Formula  Space group  System  Theory  Remark  Result
H-covered 4H-SiC(11-20)  -  reaction AlCH3(g) + H* → AlH(CH3)* (insertion in a surface bond) at a surface Si atom, 1.07 nm² cell  HSE06-D3(BJ)//r²SCAN+rVV10 with a CCSD(T) cluster correction  not checked against measurements  energy of adsorption of the unreacted species (exothermic taken as negative) -0.54 eV; ΔE from reactants at infinite separation to product -1.18 eV
α-cristobalite SiO2(101) with 4.9 single silanols per nm², after adding 2.5 HF per nm²  -  one impact of a neutral 50 eV Ar atom, incident along the normal, aimed at a point 0.1 Å from the highest Si atom, on a line that passes 0.65 Å from F 0.4 Å above the top and 0.10 Å from Si 1.1 Å below the top, slab at 0 K, depths below the host's highest atom, negative above it  r²SCAN molecular dynamics  the total energy wasn't well conserved; one trajectory, not a mean  E_kin of the slab at 0.8 fs 0.00 eV; E_kin of the slab at 5 fs 0.00 eV; E_kin of the slab at 9.2 fs 0.04 eV; E_kin of the slab at 13.4 fs 1.75 eV; E_kin of the slab at 16.1 fs 7.97 eV; E_kin of the slab at 19.2 fs 19.22 eV
wurtzite aluminum nitride  -  W_Al defect, charge -1, spin 2, about Cs symmetry, nucleus: Al with 4 N at 1.85 to 1.91 Å, 2.92 Å from the atom with the most spin, mean of 2 alike  PBEsol on HSE06 geometries  sensitive to the k-mesh  ²⁷Al quadrupolar coupling constant -3.71 MHz; spin density integrated over the atom's Voronoi cell 0.105 electrons
nickel adatom on palladium (100)  -  -  transition-state theory on PBEsol  the same calculation in r2SCAN+rVV10 missed its lab check on barriers  k_hop per path along the easiest direction (T = 25 °C) 0.00012 s⁻¹; k_hop per path along the easiest direction (T = 100 °C) 0.26 s⁻¹; k_hop per path along the easiest direction (T = 250 °C) 1500 s⁻¹; k_hop per path along the easiest direction (T = 400 °C) 190000 s⁻¹
elementary step HfF4* + H* → HfF3* + HF* on HfSi(210) with Si termination (b < c < a setting)  -  -  r²SCAN+rVV10//rev-vdW-DF2  this method puts whole depositions too far uphill  reaction energy with each species adsorbed separately 1.91 eV
Ti substituted at Ni sites of the NiAl(110)/graphene bilayer coincidence interface  -  substituting for Ni 0.5 Å from the interface plane, one solute atom per 1.04 nm², matched at 9:20 surface cells, rotated by 30°, graphene strained by 0.8% and -1.2%  r²SCAN+rVV10  not checked against measurements; an idealized interface, with no sites tried inside the graphene; the solute relaxes over 1 Å off that site  impurity segregation energy with respect to a substitutional lattice site in bulk NiAl (negative if bound) -1.55 eV
low-density amorphous InGaZnO4 (5.24 g/cm³)  -  O atom (neighbours Ga at 1.86 Å (which has 4 O), Ga at 2.02 Å (5 O), In at 2.24 Å (6 O), In at 2.37 Å (5 O); 3.37 Å from the defect) at an O vacancy (charge 0; the missing O was bonded to 2 Ga and 1 Zn; nearest metals Zn at 1.5 Å, Ga at 1.5 Å, Ga at 2.6 Å, In at 3.3 Å and In at 3.8 Å)  LAK with a full core hole on r²SCAN geometries  such values missed their lab check; a learned potential made the glass; includes a lasting rearrangement of the glass  E_onset(with defect) − E_onset(without defect) for the same atom's O K-edge absorption -0.35 eV; shift in the center of gravity of the O K-edge absorption relative to the same atom without the defect 0.33 eV
bare hexagonal La2O3(0001) surface  -  F atom (bonded to C, and to La of the surface) of intact adsorbed hexafluoroacetylacetone (enol), adsorbate coverage of 0.83 per nm²  r²SCAN ΔSCF on r²SCAN+rVV10 geometries  not checked against measurements  initial-state part of the F 1s shift (relative to F bonded to C in gaseous Hhfac, a mean over 3 such atoms) -0.45 eV
isolated Hf adatom at the B-type step (triangular microfacet) on Ir(111)  -  -  transition-state theory on PBEsol with r²SCAN+rVV10's prefactor  the same calculation in r2SCAN+rVV10 missed its lab check on barriers  interlayer mass-transport rate per path, hopping mechanism, downward, at 25 °C 0.0013 s⁻¹; interlayer mass-transport rate per path, hopping mechanism, downward, at 100 °C 1.5 s⁻¹; interlayer mass-transport rate per path, hopping mechanism, downward, at 250 °C 4400 s⁻¹; interlayer mass-transport rate per path, hopping mechanism, downward, at 400 °C 370000 s⁻¹
reaction O2* → 2 O* on Rh(111) precovered with 1.9 MeCp per nm²  -  in-plane cell area 1.57 nm²  RPBE//rev-vdW-DF2  -  activation energy from the adsorbed reactant 0.09 eV; transition-state energy relative to the separately adsorbed products 2.64 eV
cubic yttrium(III) oxide  -  Ti_Y defect, at the Y site with 6 O neighbors (average distance 2.28 Å), spin moment 0 μB in the +1 charge state and 1 μB in the 0 charge state  DD-r²SCAN  from an extrapolated curve; such barriers missed their lab check, and real ones can be far lower  electron capture barrier Eb (classical, CCD, initial charge state q = +1) 0.35 eV
Ge DB backed by three Ge atoms near the Ge(001)/GeO2 interface  -  1.5 Å into the Ge from interface 2, total charge 0, reaction: Ge-H + HF → Ge-F + H2  RPBE  one path at one site in one model; not checked against measurements  ETS − EFS 1.52 eV
aqueous hydrolysis of [BF3-F]⁻ at its B–F bond with the help of HF  -  direct reaction in 1 M etchant without forming an adduct, 3 extra explicit solvent waters  DLPNO-CCSD(T)/CBS//B3LYP-D4 plus ωB97M-V/SMD solvation  this method missed its lab check  largest free energy barrier at 25 °C measured from the reactants or any preceding minimum 144.6 kJ mol⁻¹; log₁₀(k_TST/s⁻¹) per bond (25 °C, [etchant] = 1 M) -12.5
layered hexagonal GaN doped with 33.3 cat% Gd, held flat  -  wz (0001) in-plane lattice, ε∥ = -3%, 1 SQS, Ga32Gd16N48  HSE06 on r²SCAN+rVV10 geometries  not checked against measurements  relative energy (wurtzite film = 0) 402.4 meV per formula unit
hexagonal VN (vanadium mononitride)  P-6m2, #187  Ti_V defect, rich limits from the elemental reference phases or the onset of spontaneous vacancy formation, neglecting secondary compound phases  optB86b-vdW on r²SCAN geometries  not checked against measurements  solution energy of Ti under V-rich conditions, relative to bulk Ti -0.27 eV; solution energy of Ti under N-rich conditions, relative to bulk Ti -3.01 eV
the gas-phase reaction MoCl4(NCMe)2 → MoCl4(NCMe) + MeCN  -  NCMe: acetonitrile  a collision-limit estimate on PBE0-D3(BJ)  not checked against measurements  maximum possible log10 k∞ at 200 °C, k∞ in s⁻¹ 12.3
Cu(100), with half a layer of Cl in fourfold hollows (c(2×2))  -  recoil ejection of CuCl from the surface, kick along the outward normal to the group CuCl as a whole with ligands that it shared with its neighbours, which has 8 Cu-Cu, 1 Cu-Cl and 3 Cl-Cu bonds to the surface and whose Cu lies 1.66 Å below the highest atom, 1.01 nm² cell at 0 K, one trajectory after a recoil of 6.222 eV  r²SCAN molecular dynamics  -  Δz(CuCl, t = 134.57 fs) 3.52 Å; Δz(CuCl, t = 162.53 fs) 4.04 Å; Δz(CuCl, t = 194.78 fs) 4.54 Å; Δz(CuCl, t = 236.71 fs) 5.04 Å; Δz(CuCl, t = 294.49 fs) 5.53 Å
In-Ga-O in the amorphous phase (In:Ga at. ratio 3:1)  -  O atom (bonded to 2 In and 2 Ga; 3.68 Å from the defect) at an O vacancy holding two H (charge +2; as one H on metal and a hydroxyl; the missing O was bonded to 2 In and 2 Ga; nearest metals Ga at 1.8 Å, In at 2.4 Å, Ga at 2.4 Å, In at 2.4 Å and Ga at 3.4 Å)  HSE06 on r²SCAN geometries  such values missed their lab check; a learned potential made the glass  C_Q(¹⁷O) 3.48 MHz
Al4Sb3As  P-43m  Mn on Al's site, an ordered alloy  r²SCAN+rVV10  -  net atomic charge of Mn from Bader analysis, defect charge state 0 0.80 e; net atomic charge of Mn from Bader analysis, defect charge state -1 0.82 e
unsupported (111) nanosheet comprising 6 cationic layers of m-ZrO2 (P21/c)  -  bare, 1 Al_Zr + 1 H_i per 49 Å² cell, dopants in the second cation layer  PBEsol on r²SCAN+rVV10 geometries  the same calculation in r2SCAN+rVV10 missed its lab check  energy change on moving Al from the slab center to the given site (negative if downhill) -0.300 eV per Al
reaction Ru(EtCp)(dmpd)* + O* → Ru(cyclo[C(CH2CH3)CCHCHCH])(dmpd)* + OH* on Ru(10-15)  -  dmpd: 2,4-dimethylpentadienyl  harmonic transition-state theory on r²SCAN+rVV10//rev-vdW-DF2  the same calculation in rev-vdW-DF2 missed its lab check on barriers; the barrier may be far too high, as the path may not begin at the reactant's lowest pose  log10 k_fwd (s⁻¹ per site, unit coverages) at 200 °C -2.0; log10 k_fwd (s⁻¹ per site, unit coverages) at 300 °C 0.6
amorphous multicomponent oxide with In, Ga and Zn cations in a mole ratio of 5:1:3  -  In atom (bonded to 5 O; 3.08 Å from the defect) at interstitial H (charge -1; as a hydroxyl; nearest metals Zn at 2.6 Å, In at 2.6 Å, Ga at 2.6 Å, Zn at 2.6 Å and Ga at 2.7 Å)  r²SCAN  such values missed their lab check, which had only other elements; a learned potential made the glass; it may ionize in a larger cell; metals trap two of the electrons, and in HSE06 such forms are almost never as stable as charge +1; includes a lasting rearrangement of the glass  ¹¹⁵In nuclear quadrupole coupling constant (C_Q) -168 MHz; quadrupole asymmetry parameter η 0.63
OH-terminated bixbyite In2O3(111) with a bridging OH density of 3.4 nm⁻²  -  Sn atom (in C4H13N2OSn; bonded to O and 2 N, and to 2 O of the surface) of the adsorbed product of the step O-Sn(NMe2)3* + H2O → O-Sn(NMe2)2(OH)* + HNMe2 (earlier: Sn(NMe2)4 binds at O-H and loses NMe2 as HNMe2), adsorbate coverage of 0.56 per nm²  r²SCAN ΔSCF on r²SCAN+rVV10 geometries  not checked against measurements; the product may have lower forms  Sn 3d5/2 XPS shift relative to Sn bonded to 4 N in tetrakis(dimethylamido)tin vapor -1.09 eV; initial-state part of the Sn 3d5/2 shift (relative to Sn bonded to 4 N in gaseous Sn(NMe2)4) -0.28 eV; final-state (screening) part of the Sn 3d5/2 shift (relative to Sn bonded to 4 N in gaseous Sn(NMe2)4) -0.81 eV
an O vacancy with added F near the interface of orthorhombic Hf0.5Zr0.5O2(100) on amorphous Al2O3  -  0.7 Å into the amorphous Al2O3 from interface 1  HSE06  one site in one model; a lower structure may be missing; not checked against measurements  binding energy (positive if bound) relative to interstitial F 4.5 Å into the amorphous Al2O3 (Fermi level at the VBM of orthorhombic Hf0.5Zr0.5O2) 2.65 eV; binding energy (positive if bound) relative to interstitial F 4.5 Å into the amorphous Al2O3 (Fermi level at mid-gap of orthorhombic Hf0.5Zr0.5O2) 2.65 eV